formula & space group & system & method & remark & result \\
\hline
monoclinic HfO2 & P21/c & Mg on Hf's site next to Si on Hf's site & HSE06 hybrid DFT & the host may rearrange around Mg_Hf–Si_Hf(+1); a lower state of Mg_Hf–Si_Hf(+1) may be missing & net spin moment (charge +1) 1 μB \\
monoclinic zirconium oxide & #14 & Sc-for-Zr substitution (Sc$_{\mathrm{Zr}}$) & HSE06 hybrid DFT & the host may rearrange around Sc_Zr(+1) & net spin moment (charge +1) 2 μB \\
InGaZnO4 & P2/m & Sn on In's site next to W on In's site, an ordered alloy & HSE06 hybrid DFT & - & net spin moment (charge +3) 1 μB; net spin moment (charge +2) 2 μB \\
molybdenite (molybdenum(IV) sulfide) & #194 & Cl-for-S substitution (Cl$_{\mathrm{S}}$) & HSE06 hybrid DFT & - & net spin moment (charge +1) 0 μB; net spin moment (charge 0) 1 μB \\